Computed values

According to r2SCAN+rVV10, a shorted capacitor of tetragonal (P4mm) PbTiO3 (001) between Pt(001) electrodes (13 cation planes thick, ending in TiO2, fcc Pt strained to fit the film, abrupt single-domain model, at the interface that the polarization points toward) (remark: not checked against measurements) has an interfacial O–Pt contact density (O in the film, Pt in the electrode) of 13.3 per nm², a shortest contact distance between film O and electrode Pt atoms of 2.42 Å, an average length of interfacial contacts between O atoms of the film and Pt atoms of the electrode of 2.42 Å, an interfacial Ti–Pt contact density (Ti in the film, Pt in the electrode) of 26.6 per nm², a shortest contact distance between film Ti and electrode Pt atoms of 2.81 Å and an average length of interfacial contacts between Ti atoms of the film and Pt atoms of the electrode of 2.81 Å.

According to r2SCAN+rVV10, a shorted capacitor of tetragonal (P4mm) BaTiO3 (001) between Pt(001) electrodes (21 cation planes thick, ending in BaO, fcc Pt strained to fit the film, abrupt single-domain model, at the interface that the polarization points away from) (remark: not checked against measurements) has an interfacial O–Pt contact density (O in the film, Pt in the electrode) of 6.4 per nm², a shortest contact distance between film O and electrode Pt atoms of 2.09 Å, an average length of interfacial contacts between O atoms of the film and Pt atoms of the electrode of 2.09 Å, an interfacial Ba–Pt contact density (Ba in the film, Pt in the electrode) of 31.8 per nm², a shortest contact distance between film Ba and electrode Pt atoms of 2.89 Å and an average length of interfacial contacts between Ba atoms of the film and Pt atoms of the electrode of 3.55 Å.

According to r2SCAN+rVV10, a polar tetragonal (P4mm) KNbO3(001) slab between the (001) faces of two short-circuited platinum electrodes (17 cation planes thick, ending in NbO2, fcc Pt strained to fit the film, abrupt single-domain model, at the interface that the polarization points toward) (remark: not checked against measurements) has an interfacial O–Pt contact density (O in the film, Pt in the electrode) of 12.7 per nm², a shortest contact distance between film O and electrode Pt atoms of 2.23 Å, an average length of interfacial contacts between O atoms of the film and Pt atoms of the electrode of 2.23 Å, an interfacial Nb–Pt contact density (Nb in the film, Pt in the electrode) of 25.4 per nm², a shortest contact distance between film Nb and electrode Pt atoms of 2.87 Å and an average length of interfacial contacts between Nb atoms of the film and Pt atoms of the electrode of 2.87 Å.

At the r2SCAN+rVV10 level, a shorted capacitor of polar (Pca21) ZrO2 (001) between Pt(111) electrodes (8 cation planes thick, fcc Pt strained to fit the film, abrupt single-domain model, polarization counted from cubic fluorite, at the interface that the polarization points toward) (remark: not checked against measurements; the electrode is strained by up to 5.3%; an electrode reconstructed) shows an interfacial O–Pt contact density (O in the film, Pt in the electrode) of 7.5 per nm², a shortest contact distance between film O and electrode Pt atoms of 2.17 Å, an average length of interfacial contacts between O atoms of the film and Pt atoms of the electrode of 2.18 Å, an interfacial Zr–Pt contact density (Zr in the film, Pt in the electrode) of 30.0 per nm², a shortest contact distance between film Zr and electrode Pt atoms of 2.93 Å and an average length of interfacial contacts between Zr atoms of the film and Pt atoms of the electrode of 3.02 Å.